r2SCAN predicts that AsPSiZn (Cc) has a formation energy per atom of -0.34 eV/atom. HSE06 predicts that GeNZr2 (P6_3/mmc) has a computed bandgap energy of 0.00 eV. r2SCAN+rVV10 predicts that AsGe3KP2 (021) (Pmc2_1) (remark: perhaps lowered by a distortion) has a γ_surf of 0.60 J m⁻². HSE06 gives MgCd3Se4 (P-43m) a cell volume per atom of 28.3 Å3/atom. r2SCAN with spin-orbit coupling predicts that Cu3PS2Se2 (Pmn2_1) has a spin splitting at the top of the valence band with the r2SCAN meta-GGA of 8 meV, a linear-in-k spin-splitting parameter of the valence band edge from r²SCAN of 0.11 eV Å, a relative weight of the Rashba component in the r2SCAN valence-band-edge spin texture of 61 %, a uniaxial share of the spin texture around the valence band maximum, calculated with r2SCAN of 99 % and an overall weight of one spin axis in the VB-edge spin texture with the r2SCAN meta-GGA of 99 %. r2SCAN gives the Rh-Cu compound Rh3Cu2 (R-3m) a bulk modulus B of 226 GPa. r2SCAN gives the Zr-Mn-Bi compound Zr10MnBi5 (I422) a bulk modulus B of 105 GPa. r2SCAN gives a dilute solid solution of copper in hafnium gallium nitride (Hf2GaN) (P6_3/mmc) a Cu solution energy E_sol of 0.54 eV, a dissolution energy of copper at saturation of 0.73 eV, a Cu-induced volume change per dopant atom of -0.7 Å3 and a heat of solution at saturation minus that from the element of 0.19 eV. HSE06 with spin-orbit coupling where it matters, at 300 K gives copper magnesium tin telluride (Cu2MgSnTe4) (I-42m) a m*_DOS,h (HSE06) of 0.63 mₑ. r2SCAN predicts that vanadium cobalt arsenide (VCoAs) (Pnma) has a net spin moment of 0.00 μ_B/atom. r2SCAN+rVV10 predicts that ClH2Ho (R-3m) has a formation energy per atom of -1.45 eV/atom. r2SCAN gives Ag2BaSiTe4 (I222) a net spin moment of 0.00 μ_B/atom. r2SCAN gives Hf24FeGe15 (Imm2) a formation energy per atom of -0.70 eV/atom. r2SCAN gives ordered PbHf0.5Zr0.5O3 (R3) a ρ of 8.99 g/cc, a signed distance to the hull of all other phases (positive above) of 26 meV/atom and a cohesive energy per atom of 6.21 eV/atom. r2SCAN+rVV10 gives InN4PZn2 (Pmn2_1) a formation energy per atom of -0.51 eV/atom. RPBE gives the (10-11) surface of Rh3Te8 (R-3) an OH adsorption energy using the revised PBE functional of Hammer, Hansen and Nørskov of 0.66 eV, an OOH adsorption energy using the revised PBE functional of Hammer, Hansen and Nørskov of 3.91 eV and a difference in adsorption energies ΔΔE_ads(OH − OOH) at the RPBE level of -3.25 eV.